Computed values

r2SCAN on HSE06 geometries predicts that Mn on La's site in hexagonal La2O3 (space group P-3m1) (charge +2, spin 1, about C3v symmetry, nucleus: La with 7 O at 2.32 to 2.85 Å, 3.43 Å from the atom with the most spin, mean of 3 alike) (remark: hardly checked against measurements for such a metal; the isotropic part lacks core polarization) has an A_iso(¹³⁹La) of 20.9 MHz and an anisotropic HF constant b of ¹³⁹La (defined by A∥ = a + 2b) of 2.65 MHz.